Calculated properties

| formula | symmetry | system | theory | remark | formation enthalpy [eV atom⁻¹] |
|---|---|---|---|---|---|
| In2 O6 Sn1 Zn1 | P-6m2 | - | r2SCAN | doubtful: it includes the strain energy of another functional's geometry | -1.6 |
| Ba3 Nb1 Se9 Sr1 Ta1 | P3m1 | - | PBE | doubtful: it includes the strain energy of another functional's geometry | -1.3 |
| Bi4 O4 Se1 Te1 | Cmmm | - | PW91 | doubtful: it includes the strain energy of another functional's geometry | -0.9 |
| Eu3GaO | Pm-3m | - | SevenNet-0 (machine-learned potential) | - | -1.4 |
| O4 Si1 Ti1 | Cc | - | RPBE | doubtful: it includes the strain energy of another functional's geometry | -2.8 |
| ordered PbS0.5Se0.5 | Pmm2 | - | r2SCAN | doubtful: it includes the strain energy of another functional's geometry | -0.7 |
| Au3 Fe3 O8 | R32 | - | PBEsol | - | -0.6 |
| B2 In1 N3 | P3m1 | - | r2SCAN | doubtful: it includes the strain energy of another functional's geometry | -0.2 |
| Al1 Se4 Ta1 | I4_1md | - | rSCAN | doubtful: it includes the strain energy of another functional's geometry | -0.7 |
| Hg3 Mg3 S5 Se1 | P3m1 | - | PET-OMat-S (machine-learned potential) | - | -0.8 |
| ordered Si0.5Sn0.5 | R3m | - | PET-MAD-S 1.6 (machine-learned potential) | - | 0.2 |
| CrMnB8 | C2/m | - | LDA | doubtful: it includes the strain energy of another functional's geometry | -0.3 |
| Mo1 Se1 Te1 | P-3m1 | - | PET-OMat-S (machine-learned potential) | doubtful: it includes the strain energy of another functional's geometry | -0.4 |
| In1 O6 Pb2 Ta1 | Pmm2 | - | PBE | doubtful: it includes the strain energy of another functional's geometry | -1.8 |
| As2 Fe1 Ni1 Rb1 | I-4m2 | - | PBE | - | -0.4 |
| ordered Zr0.25Ti0.75O2 | Pm | - | PBEsol | doubtful: it includes the strain energy of another functional's geometry | -3.1 |
| N8 Si5 Zr1 | I-4 | - | PET-MAD-S 1.6 (machine-learned potential) | - | -1.2 |
| ordered BiTe0.25Se0.75 | R-3m | - | LDA | - | -0.1 |
| Ca2 Ir2 O5 | Pbam | - | r2SCAN | - | -1.7 |
| Si1 Ta2 Ti3 | P6_3/mmc | - | PET-OMat-S (machine-learned potential) | doubtful: it relaxed to a cell whose proportions differ from the given one's by over 8% | -0.2 |
| C2 Nb1 Si1 | P3m1 | ordered P3m1 structure with 38% unlike-atom pairs | LDA | doubtful: it includes the strain energy of another functional's geometry | 0.1 |
| ordered Sn0.875Ge0.125 | Cm | - | PBE | - | 0.0 |
| Fe3Co3Mg2C2 | P4mm | - | PBEsol | - | -0.1 |
| Mo1 S1 Se3 Ti1 | P3m1 | - | PBEsol | doubtful: it includes the strain energy of another functional's geometry | -0.9 |
| Ni1 O1 S1 Sr1 | Pmmm | - | revPBE | - | -1.2 |
| ordered Al0.5Ga0.5Bi | P3m1 | - | PET-OMat-S (machine-learned potential) | - | 0.1 |
| Ag1 Al1 Te2 | R3m | - | rev-vdW-DF2 | - | 0.0 |
| Ni2 Pd1 | I4/mmm | - | PET-OMat-S (machine-learned potential) | - | 0.0 |
| Ba2 La1 O6 Ta1 | R-3 | - | SevenNet-0 (machine-learned potential) | - | -3.1 |
| Mo1 Re1 Te8 W2 | Pmm2 | - | rev-vdW-DF2 | - | 0.0 |
| GaAlN2 | Cm | Cm order with 50% unlike pairs | optB88-vdW | doubtful: it includes the strain energy of another functional's geometry | -1.1 |
| Nb3NiSi4 | Pm | - | MACE-MPA-0 (machine-learned potential) | - | -0.5 |